Simulation summary

[r2SCAN meta-GGA] ScRuNiSi2 (100) (I-4m2), 9.6 Å thick film: work function = 4.55 eV
[DFT (PBEsol)] Hg2ZnSTe2 (100) (I-4m2), 8.7 Å thick film: surface energy per unit area = 0.22 J m-2
[PBEsol+DMFT] Fe5Ge3 (P63/mcm), Fe-site Co (Co_Fe) (8-fold site), substituted fraction x = 1/20: maximum dynamically screened moment of a d shell in the paramagnetic state = 1.778 μB, maximum instantaneous local moment of a d shell = 2.335 μB
[AM05] La2InSi2 (P4/mbm), neutral La-on-In antisite, 30-atom cell, from the pure elements (remark: doubtful: it includes the strain energy of another functional's geometry): formation energy E_f = 0.14 eV
[PET-MAD-S 1.6 (machine-learned potential)] Ra2Si (111) (Fm-3m), 9.3 Å thick film: surface energy per unit area = 0.32 J m-2
[DFT (PBEsol)] Sc2IrAl (P4/mmm): D(E) averaged from about 0.2 eV below to about 0.2 eV above E_F = 0.485 states/eV per atom, ⟨v_F⟩ = 4.701 10⁵ m/s, isotropic shear modulus μ (Hill approximation) = 30.16 GPa, Hill Young's modulus E_H = 83.21 GPa, C11 = 132.2 GPa, C12 = 131.1 GPa
[WC] CaCuAl (100) (Pnma), 7.0 Å thick film: work function = 3.27 eV
[vdW-DF3-opt2] Au3Cu, film, in (0001) orientation,, ~12 Å thick ({0001} of the parent hexagonal lattice), outermost Au replaced by Pd: D(E) averaged from about 0.2 eV below to about 0.2 eV above E_F = 0.436 states/eV per atom
[HSE06+D3(BJ)] CaCu2Sb2O4Se2 (I4/mmm), neutral Cu-on-Sb antisite defect (Cu_Sb), 44 atoms per supercell, pure elements as reference (remark: doubtful: it includes the strain energy of another functional's geometry): formation energy E_f = 3.71 eV
[HSE12s] Ca2AgAl7 (P4mm), neutral Al-on-Ag antisite defect (Al_Ag), 40-atom host supercell: D(E) averaged from about 0.4 eV below to about 0.4 eV above E_F = 0.214 states/eV per atom
[MACE-MPA-0 (machine-learned potential)] Ba2Zn2Al (C2/m): average volume per atom = 30.2 Å³/atom
[r2SCAN meta-GGA] Ni7Zn (Fm-3m), neutral O interstitial, 32-atom cell (remark: doubtful): total magnetization of the cell = 16.19 μB
[SevenNet-0 (machine-learned potential)] β1-K2UF6 (10-10), 11.3 Å thick film: surface energy per unit area = 0.29 J m-2
[DFT (PBEsol)] V2Cu3Au (Pm): D_calc = 10.42 g/cm³, average nearest-neighbor distance = 2.555 Å, lattice parameter along the a axis = 4.463 Å, lattice constant b = 4.260 Å, lattice parameter c = 4.640 Å, angle β between the conventional lattice vectors a and c = 117.8 deg
[HISS] SrCaZn2Si2 (P-3m1), (11-20) surface, 10.5 Å film (remark: doubtful: it includes the strain energy of another functional's geometry): surface energy per unit area = 1.13 J m-2
[r²SCAN+SOC] Ta3W2N5 (Amm2): D(E) averaged from about 0.4 eV below to about 0.4 eV above E_F = 0.328 states/eV per atom
[AM05] ordered Ba0.5Sr0.5Se0.75Te0.25 (Pmmm) (remark: doubtful: it includes the strain energy of another functional's geometry): E_mix (ref. Ba4Se3Te and Sr4Se3Te, both Pmmm) = 35.20 meV/atom
[HSE06 hybrid DFT] Ni2AgSi (110) (P4/mmm), 5.8 Å thick film: work function = 4.40 eV
[DFT (PBEsol)] NaReF6 (001) (Fm-3m), 12.6 Å thick film: work function = 5.78 eV
[r2SCAN meta-GGA] NiAs-type ScTe, Sc-site Hf (Hf_Sc), substituted fraction x = 1/24: D(E) averaged from about 0.4 eV below to about 0.4 eV above E_F = 0.757 states/eV per atom
[HSE06 hybrid DFT] TiW2NbO8 (010) (Cmm2), 6.9 Å thick film: computed electronic band gap = 0.00 eV
[PBEsol+D3(BJ)] Cd4ZnS5 (Imm2), (010) surface, 10.2 Å film: E_vac − E_CBM = 4.37 eV
[DFT (PBEsol)] In9Sn2Bi (P4/mmm), neutral Sn-on-In antisite (site 1 of 4), 24-atom cell, from the pure elements: formation energy E_f = 0.00 eV
[r2SCAN meta-GGA] Ru2CoAl3 (P4/nmm), (100) surface, 8.3 Å film (remark: doubtful: it includes the strain energy of another functional's geometry): surface energy per unit area = 2.49 J m-2
[DFT (PBEsol)] In7PAs4Sb2 (R3m), neutral Sb vacancy (site 1 of 2), 42-atom cell, from the pure elements (remark: doubtful: it relaxed to a cell whose proportions differ from the given one's by over 8%): formation energy E_f = 1.33 eV
[rMS-RPBEl] La3GeS2 (001) (Immm), 12.5 Å thick film: work function = 1.89 eV
[MS-B86bl] InAgAs2 (P-1): D(E) averaged from about 0.4 eV below to about 0.4 eV above E_F = 0.289 states/eV per atom
[r2SCAN meta-GGA] IrPtGe2 (P21/m), (010) surface, 5.5 Å film: average nearest-neighbor distance = 2.445 Å, slab thickness d between the centres of the outermost atoms = 3.755 Å, smallest interatomic separation = 2.401 Å
[DFT (PBEsol)] Fe3Ni2 (Pmna): D(E) averaged from about 0.2 eV below to about 0.2 eV above E_F = 0.948 states/eV per atom, spin polarisation of the electronic states near the Fermi level = -43.80 %, maximum local spin moment = 2.574 μB; vs experiment: Fe0.6Ni0.4 (alloy, Fm-3m): ordered moment 2.44 μB (polycrystal, for Fe, 298 K, disordered, neutron scattering)
[HSE06 hybrid DFT] ordered Cd0.75Hg0.25S0.75Te0.25 (P1): average volume per atom = 27.9 Å³/atom
[r²SCAN+SOC] AuAg7 (Fm-3m), Pt substituting for Ag (next to 12 Ag), 1 in 28: D(E) averaged from about 0.4 eV below to about 0.4 eV above E_F = 0.255 states/eV per atom
[HSE06 hybrid DFT] In9SnBi2 (P4/mmm): D(E) averaged from about 0.4 eV below to about 0.4 eV above E_F = 0.459 states/eV per atom